First-principles data

rhombohedral Zr₂ZnN in R3̄m was studied in r²SCAN, where its volume equals 16.1 Å^3/atom.
Within PBEsol, rhombohedral MgHgTe₂ in R3m is found to have a volume of 34.0 Å^3/atom.
triclinic ZnIn₃AsSe₄ in P1 was studied in r²SCAN+D4, where its volume equals 27.5 Å^3/atom.
LaYO2H2 in P-4m2 was studied in PBEsol, where its volume equals 13.3 Å^3/atom.
cubic Ca₂ScRuO₆ in Fm3̄m was studied in rMS-RPBEl (remark: not the ground state), where its volume equals 12.7 Å^3/atom.
Within BEEF-vdW, orthorhombic W₅Ag in Cmmm (under biaxial strain of -1% in the (001) plane) is found to have a volume of 16.3 Å^3/atom.
Within r²SCAN, cubic molybdenum dinitride (MoN₂) in Fd3̄m is found to have a volume of 25.4 Å^3/atom.
trigonal Sn₂PtS₃Se₃ in P3m1 ([0001] axis strained uniaxially by +1.2%) was studied in HSE06+D3(BJ), where its volume equals 21.7 Å^3/atom.